First-principles data

[DFT (r2SCAN)] Y3CrC3 (space group Cmcm): r²SCAN adhesion energy per unit area on magnesium (0001) = 1.26 J m⁻², interfacial energy with Mg(0001) (r2SCAN) = 0.63 J m⁻², ratio of work of adhesion to work of cohesion for the interface with Mg(0001) (DFT-r2SCAN) = 1.03
[r2SCAN+rVV10] HfS2 (0001) [P-3m1]/Ag3PS4 (010) [Pmn21] stack: interfacial work of separation = 0.259 J m⁻², minimum distance across the interface d_min = 3.05 Å, interface dipole potential step ΔV = -0.440 eV
[r2SCAN+rVV10] Ag (110) [Fm-3m]/MnSb (10-10) [P63/mmc] stack: interfacial work of separation = 1.57 J m⁻², minimum distance across the interface d_min = 2.75 Å, contact potential = -0.421 eV
[r2SCAN+rVV10] Ti3SiC2 (0001) [P63/mmc]/SrTiO3 (100) [Pm-3m] stack (remark: this method failed a lab check: work of separation): interfacial work of separation = 3.22 J m⁻²